Computed values

Formula & Space group & System & Functional & Remark & WF [eV] \\
\hline
AlBiSe & - & substitutional lead impurity at the bismuth site in a sheet, site fraction 1/12 & GGA-PBEsol & - & 3.96 \\
W6Fe7 mu phase (10-11) & - & 8.0 Å thick film & r²SCAN & doubtful & 4.45 \\
orthorhombic BaPd4B (001) & No. 62 & 17.9 Å thick film & DFT-LDA & - & 3.28 \\
tetragonal Nb3Al2 (100) & No. 127 & 10.4 Å thick film & r²SCAN & - & 4.19 \\
hexagonal Ca3PdAl3Ge2 (10-10) & No. 189 & 6.0 Å thick film & WC & - & 2.77 \\
CaPdZnGa & R3m & (11-20) surface, 4.3 Å film & HSE & doubtful & 3.82 \\
diantimony tritelluride & - & substitutional lead impurity at the antimony site in a sheet, 5.56% Pb-doped & DFT-LDA & - & 5.18 \\
ScSbSe & - & (110) film, film thickness ~11 Å, plane indexed on the ordered lattice, Al replacing the outermost Sc atoms & GGA-PBEsol & - & 3.92 \\